Calculated properties

DFT-r2SCAN gives recoil-free γ-ray resonance absorption by antimony-121 in Li<sub>2</sub>CuSb [F-43m] an isomer shift against InSb (Sb) of 2.16 mm/s and a quadrupole coupling (Sb) of 0.00 mm/s.
DFT-r2SCAN predicts that the 121Sb Mössbauer spectrum of Ge3Sb4O12 [I-43d] has an isomer shift against InSb (Sb) of -5.38 mm/s, a quadrupole coupling (Sb) of 16.09 mm/s, a field gradient Vzz (Sb) of -36.7 ×10²¹ V/m² and a field gradient's asymmetry (Sb) of 0.00.
DFT-r2SCAN gives recoil-free γ-ray resonance absorption by antimony-121 in Ba<sub>2</sub>LaSbO<sub>6</sub> [C2/m] an isomer shift against InSb (Sb) of 8.02 mm/s, a quadrupole coupling (Sb) of 0.12 mm/s, a field gradient Vzz (Sb) of -0.28 ×10²¹ V/m² and a field gradient's asymmetry (Sb) of 0.73.
DFT-r2SCAN gives recoil-free γ-ray resonance absorption by antimony-121 in La<sub>2</sub>Au<sub>4</sub>Ge<sub>3</sub>Sb [P-4m2] an isomer shift against InSb (Sb) of -1.08 mm/s, a quadrupole coupling (Sb) of 6.18 mm/s, a field gradient Vzz (Sb) of -14.1 ×10²¹ V/m² and a field gradient's asymmetry (Sb) of 0.00.